DFT results

Task: estimate the r2SCAN meta-GGA result for bismuth substituting for yttrium (Bi_Y) in cubic Y₂O₃ (Y site in a shell of 6 O, mean radius 2.28 Å, charge states +1 and 0 with net moments of 1 μB and 0 μB respectively) (remark: one charge is never the lowest (negative U); this method missed its lab check).
Answer: (0/+) CTL above the VBM 1.01 eV and (0/+) CTL below the CBM 3.66 eV

Task: estimate the HSE06 hybrid DFT result for sulfur substituting for oxygen (S_O) in HfZrO₄ in Pc, no. 7 (at an O site coordinated by 2 Hf and 2 Zr (mean distance 2.19 Å), magnetic moment 0 μB in charge state +6 and 1 μB in charge state +5) (remark: it has rearranged away from the named sites; one charge is never the lowest (negative U); an unsure charge correction; a lower structure may be missing).
Answer: (5+/6+) CTL above the VBM 3.06 eV and (5+/6+) CTL below the CBM 2.56 eV

Q: What does r²SCAN+rVV10 give for substitutional defect Pb_Sn in an unsupported 1T-SnSe₂ sheet one monolayer thick (remark: such values missed their lab check)?
A: The (-/0) CTL above the VBM is 1.03 eV, the (-/0) CTL below the CBM is 0.08 eV, the Fermi-level position of the 0/-1 charge-state transition, with the vacuum level as zero is -5.31 eV, the (2-/-) CTL above the VBM is 1.59 eV, the (2-/-) CTL below the CBM is -0.48 eV and the Fermi-level position of the -1/-2 charge-state transition, with the vacuum level as zero is -4.75 eV.

Task: estimate the HSE06 hybrid DFT result for a carbon–vacancy defect pair (C_Si–V_O) in α-quartz SiO₂ (μ_tot(q = +1) = 1 μB, μ_tot(q = 0) = 0 μB, q = +1 in a metastable atomic configuration) (remark: one charge is never the lowest (negative U)).
Answer: (0/+) CTL above the VBM 3.20 eV and (0/+) CTL below the CBM 4.63 eV